r2SCAN+rVV10 gives a nanosheet of Hf2ZrS2Se4 (+0.75% uniaxial strain in its plane, at right angles to a shortest lattice vector) (remark: doubtful) an E_vac − E_CBM of 5.0 eV. PBEsol gives a sheet of WSSe (remark: doubtful) an E_vac − E_CBM of 3.3 eV. PBE predicts that a nanosheet of MgSnBr6 has an E_vac − E_CBM of 5.2 eV. PBE predicts that a nanosheet of WMoSe4 has an E_vac − E_CBM of 3.7 eV. WC gives a sheet of Bi2S3 an E_vac − E_CBM of 5.4 eV. PBE0@PBE predicts that a nanosheet of gallium(II) telluride (on the lattice of GaSe) has an E_vac − E_CBM of 3.0 eV. PBEsol predicts that a nanosheet of P2Te2Se has an E_vac − E_CBM of 3.9 eV. HSE06@PBE predicts that a nanosheet of cadmium(II) iodide (-3% biaxial strain in its plane) has an E_vac − E_CBM of 3.4 eV. PBE predicts that a nanosheet of ScSbSeTe2 (-1% uniaxial strain along a shortest lattice vector) (remark: doubtful) has an E_vac − E_CBM of 4.9 eV. LDA predicts that a nanosheet of Sn2Ge2Se5S3 (+2.4% biaxial strain in its plane) (remark: doubtful) has an E_vac − E_CBM of 6.0 eV. HSE03 predicts that a nanosheet of ZrSnS2Se2 (-1% uniaxial strain along a shortest lattice vector) (remark: doubtful) has an E_vac − E_CBM of 6.2 eV. vdW-DF-cx predicts that a nanosheet of WMoS4 has an E_vac − E_CBM of 4.0 eV. r2SCAN gives a nanosheet of GeSb2STe3 (-1.6% uniaxial strain along a shortest lattice vector) (remark: doubtful) an E_vac − E_CBM of 4.0 eV. PBE0@PBE predicts that a nanosheet of MoSSe (+2% biaxial strain in its plane) has an E_vac − E_CBM of 3.7 eV. PBEsol predicts that a nanosheet of germanium phosphide (+1% biaxial strain in its plane) has an E_vac − E_CBM of 4.1 eV. PBE gives a nanosheet of manganese diiodide (+2% uniaxial strain along a shortest lattice vector) an E_vac − E_CBM of 4.1 eV. optB86b-vdW gives a nanosheet of Bi2Al2As3Br3 (remark: doubtful) an E_vac − E_CBM of 4.4 eV. RPBE predicts that a nanosheet of tin(IV) selenide has an E_vac − E_CBM of 4.9 eV. PBEsol gives a nanosheet of bismuth(III) telluride (+2% uniaxial strain along a shortest lattice vector) an E_vac − E_CBM of 4.6 eV. HSE06@PBE gives a nanosheet of PtSSe (+1.2% biaxial strain in its plane) (remark: doubtful) an E_vac − E_CBM of 4.4 eV. r2SCAN predicts that a nanosheet of BiSbTe3 has an E_vac − E_CBM of 4.2 eV. LDA gives a nanosheet of germanium monotelluride an E_vac − E_CBM of 3.7 eV. LDA gives a nanosheet of MgCdBr4 an E_vac − E_CBM of 3.8 eV. HSEsol predicts that a sheet of CPH6F (remark: doubtful) has an E_vac − E_CBM of 2.0 eV. rSCAN predicts that a nanosheet of NbS2Cl2 has an E_vac − E_CBM of 4.1 eV. PBEsol predicts that a nanosheet of BiPS3 has an E_vac − E_CBM of 4.9 eV. PBE gives a nanosheet of germanium monoselenide (on the lattice of SnSe) an E_vac − E_CBM of 3.8 eV. LDA gives a nanosheet of aluminum monoselenide (+0.75% uniaxial strain along a shortest lattice vector) an E_vac − E_CBM of 3.6 eV. PBEsol gives a nanosheet of GeSb2SeTe3 (remark: doubtful) an E_vac − E_CBM of 5.2 eV. r2SCAN gives a nanosheet of ZrSn2PtSe8 an E_vac − E_CBM of 5.5 eV. r2SCAN predicts that a sheet of SnSSe (remark: doubtful) has an E_vac − E_CBM of 5.8 eV. revPBE+D3 predicts that a nanosheet of BiInSe2Te (+0.5% biaxial strain in its plane) (remark: doubtful) has an E_vac − E_CBM of 4.8 eV.